When ZnAu<sub>2</sub>Br<sub>3</sub>Cl (space group Ima2) is calculated with r²SCAN+rVV10, the ρ<sub>calc</sub> is 6.30 g/cm³ and the E<sub>coh</sub> is 2.67 eV/atom.
When RbTaO<sub>3</sub> (space group Amm2) is calculated with r2SCAN meta-GGA, the ρ<sub>calc</sub> is 7.85 g/cm³.
When CaScPd<sub>2</sub> (space group P4/mmm) is calculated with r2SCAN meta-GGA, the ρ<sub>calc</sub> is 6.27 g/cm³, the energy relative to competing phases is -7 meV/atom, the E<sub>coh</sub> is 4.39 eV/atom and the density of states at the Fermi level is 0.53 per eV per atom.
When Mg<sub>2</sub>RuH<sub>2</sub> (space group I4/mmm) is calculated with r2SCAN meta-GGA, the ρ<sub>calc</sub> is 4.50 g/cm³, the energy relative to competing phases is 28 meV/atom and the E<sub>coh</sub> is 3.16 eV/atom.
We ran r2SCAN meta-GGA on half-Heusler LiZnAs (space group F-43m) and found that its ρ<sub>calc</sub> is 4.75 g/cm³, its energy relative to competing phases is -123 meV/atom and its E<sub>coh</sub> is 2.60 eV/atom. Experiment gives it a density of 4.58 g/cm³ (zincblende).
We ran r2SCAN meta-GGA on KSO<sub>2</sub>Cl (space group P2<sub>1</sub>) and found that its ρ<sub>calc</sub> is 1.99 g/cm³ and its E<sub>coh</sub> is 3.70 eV/atom.
We ran r²SCAN+rVV10 on TlF (space group Pmmn) and found that its ρ<sub>calc</sub> is 8.68 g/cm³, its energy relative to competing phases is 19 meV/atom and its E<sub>coh</sub> is 3.49 eV/atom. As measured, TlF (Pbcm) has a cohesive energy of 582 kJ/mol, or 3.02 eV per atom (heats of formation). As measured, TlF (α) has a density of 8.36 g/cm³.
When Sr<sub>3</sub>Ge<sub>2</sub>O<sub>3</sub>Te<sub>3</sub> (space group R3m) is calculated with r²SCAN+rVV10, the ρ<sub>calc</sub> is 5.20 g/cm³, the energy relative to competing phases is -13 meV/atom and the E<sub>coh</sub> is 4.67 eV/atom.
We ran r2SCAN meta-GGA on RbAl<sub>3</sub>P<sub>6</sub>O<sub>20</sub> (space group C222<sub>1</sub>) and found that its ρ<sub>calc</sub> is 2.91 g/cm³, its energy relative to competing phases is -7 meV/atom and its E<sub>coh</sub> is 5.64 eV/atom.
We ran r2SCAN meta-GGA on BiF<sub>3</sub> (space group P6<sub>3</sub>/mmc) and found that its ρ<sub>calc</sub> is 8.57 g/cm³ and its E<sub>coh</sub> is 3.80 eV/atom. When BiF3 (phase not stated) is measured, the density is 8.25 g/cm³ (293 K) and the cohesive energy is 3.47 eV per atom (heats of formation).
When TeCl4 (space group Fdd2) is calculated with r²SCAN+rVV10, the ρ<sub>calc</sub> is 3.04 g/cm³, the energy relative to competing phases is 15 meV/atom and the E<sub>coh</sub> is 2.34 eV/atom. Measurements on TeCl4 (C2/c) find a density of 3 g/cm³ (298 K) and a cohesive energy of 2.11 eV per atom (heats of formation).
We ran r²SCAN+rVV10 on Th2PPo (space group R-3m) and found that its ρ<sub>calc</sub> is 10.02 g/cm³, its energy relative to competing phases is -19 meV/atom, its E<sub>coh</sub> is 6.04 eV/atom and its density of states at the Fermi level is 0.75 per eV per atom.